DFT results

1. W(CO) adsorbed on the Si-terminated (112) surface of tetragonal WSi2: rev-vdW-DF2 q_ads (Bader) -0.08 e, ΔWF on adsorption, 1.24 nm² per adsorbate 0.14 eV, largest harmonic frequency of the adsorbed species 1921 cm⁻¹
2. Mo(CH3C(O)CC(CH3)O)(acac) adsorbed on Mo(110), acac: acetylacetonate: rev-vdW-DF2 q_ads (Bader) -2.58 e, ΔWF on adsorption, 1.75 nm² per adsorbate -0.94 eV, largest harmonic frequency of the adsorbed species 3059 cm⁻¹
3. RuO(chd) adsorbed on Ru(0001), chd: 1,3-cyclohexadiene: rev-vdW-DF2 q_ads (Bader) -0.68 e, ΔWF on adsorption, 1.02 nm² per adsorbate -0.90 eV, largest harmonic frequency of the adsorbed species 3001 cm⁻¹
4. Si2Cl6 on an amorphous Al2O3 film surface with [OH] = 7.2 nm⁻², molecular adsorption, coverage 0.90 nm⁻²: r2SCAN+rVV10 (remark: one small patch, and a learned potential made the glass; the surface is metastable, as it has a lower form; a bond of the surface opens) adsorbate net charge from Bader analysis -0.01 e, ΔE_vac on adsorption 0.85 eV
5. Ni(PF3)4(ads) on (Ni,Si)-terminated NiSi(111) with H preadsorbed at 2.6 nm⁻², lateral cell area: 1.54 nm²: rev-vdW-DF2 q_ads (Bader) -0.09 e, ΔWF on adsorption -0.02 eV, largest harmonic frequency of the adsorbed species 894 cm⁻¹
6. acetic acid adsorbed on bare α-MoO3(010), molecular adsorption, coverage 0.77 nm⁻²: r2SCAN+rVV10 adsorbate net charge from Bader analysis 0.02 e, ΔE_vac on adsorption -0.43 eV
7. CH2CHCHCH2O/Rh(211): rev-vdW-DF2 q_ads (Bader) -0.48 e, ΔWF on adsorption, 1.07 nm² per adsorbate -0.59 eV, largest harmonic frequency of the adsorbed species 3079 cm⁻¹
8. ZrCl4 adsorbed on hydroxylated monoclinic HfO2(-111), with 2.3 terminal OH, 2.3 bridging OH and 2.3 H2O per nm², coverage 0.76 per nm², intact: r2SCAN+rVV10 (remark: a bond of the surface opens) adsorbate net charge from Bader analysis -0.16 e, ΔE_vac on adsorption 0.96 eV
9. iPrOH adsorbed on dried amorphous SiO2, with strained, exposed Si and 1.4 free OH per nm², molecular adsorption, coverage 0.69 nm⁻²: r2SCAN+rVV10 (remark: one small patch, and a learned potential made the glass; the surface is metastable, as it has a lower form; at best metastable, as a reacted form is lower in r2SCAN+rVV10) adsorbate net charge from Bader analysis 0.04 e, ΔE_vac on adsorption -1.09 eV
10. CH2CCH adsorbed on N/Ti-terminated TiN(100): rev-vdW-DF2 q_ads (Bader) -0.60 e, ΔWF on adsorption, 1.07 nm² per adsorbate 0.31 eV, largest harmonic frequency of the adsorbed species 3124 cm⁻¹
11. CH3CH2CH2C adsorbed on Al-terminated RuAl(100): rev-vdW-DF2 q_ads (Bader) -1.76 e, ΔWF on adsorption, 1.07 nm² per adsorbate 0.14 eV, largest harmonic frequency of the adsorbed species 3008 cm⁻¹
12. Cl/C54-TiSi2(111) (Si-terminated, 8.8 preadsorbed Si/nm²), lateral cell area: 1.36 nm²: rev-vdW-DF2 q_ads (Bader) -0.72 e, ΔWF on adsorption 0.08 eV, largest harmonic frequency of the adsorbed species 320 cm⁻¹
13. AlMe3 adsorbed on GaN(0001), with OH on three in four of the top Ga atoms and H2O on the rest, molecular adsorption, coverage 0.95 nm⁻²: r2SCAN+rVV10 (remark: the slab has an unscreened polarization field; the surface is metastable, as it has a lower form; at best metastable, as a reacted form is lower in r2SCAN+rVV10) adsorbate net charge from Bader analysis 0.06 e, ΔE_vac on adsorption 0.66 eV
14. adsorbed H on the Cl-saturated Si(111) surface, one Cl per surface Si atom, surface concentration 0.87E14 cm-2: r2SCAN+rVV10 (remark: at best metastable, as a reacted form is lower in r2SCAN+rVV10; a bond of the surface opens; some Bader basins are ill defined) adsorbate net charge from Bader analysis -0.67 e
15. O2 adsorbed on Ir(111) precovered with 1.2 (EtCp) per nm², 1.61 nm² cell: rev-vdW-DF2 q_ads (Bader) -0.78 e, ΔWF on adsorption 0.14 eV, largest harmonic frequency of the adsorbed species 639 cm⁻¹
16. Al/Sc-terminated Al3Sc(111) with adsorbed C2H5: rev-vdW-DF2 q_ads (Bader) -0.74 e, ΔWF on adsorption, 1.16 nm² per adsorbate -0.44 eV, largest harmonic frequency of the adsorbed species 2985 cm⁻¹
17. SiH3(NMe2) adsorbed on θ-TaN(0001), with a full layer of NH in the places of the next N, molecular adsorption, coverage 1.12 nm⁻²: r2SCAN+rVV10 (remark: an idealized termination) adsorbate net charge from Bader analysis 0.01 e, adsorbate-induced work-function shift, Δφ -0.10 eV
18. atomic O adsorbate on a free-standing single layer of WSe2, surface concentration 0.66E14 cm-2: r2SCAN+rVV10 adsorbate net charge from Bader analysis -1.19 e, ΔE_vac on adsorption 0.00 eV, adsorbate magnetic moment, Hirshfeld spin analysis, magnitude 0.00 μ_B
19. atomic Cl adsorbed on fluorinated β-Ga2O3(010), with 2.9 terminal F and 8.7 bridging F per nm², surface concentration 0.73E14 cm-2: r2SCAN+rVV10 (remark: the surface is metastable, as it has a lower form) adsorbate net charge from Bader analysis -0.04 e, ΔE_vac on adsorption -0.26 eV, adsorbate magnetic moment, Hirshfeld spin analysis, magnitude 0.74 μ_B